HfK$_{2}$SnTe$_{4}$ [No. 10]
functional: r2SCAN+rVV10
density of states at the Fermi level with spin-orbit coupling: 0.017 per eV per atom

LiPaSe$_{4}$Zr [No. 74]
functional: r2SCAN+rVV10
density of states at the Fermi level with spin-orbit coupling: 0.57 per eV per atom

Pd9Ga2Bi [P4/mmm]
functional: r2SCAN
density of states at the Fermi level with spin-orbit coupling: 0.64 per eV per atom

BaSn2 [I41/amd]
functional: r2SCAN
density of states at the Fermi level with spin-orbit coupling: 0.46 per eV per atom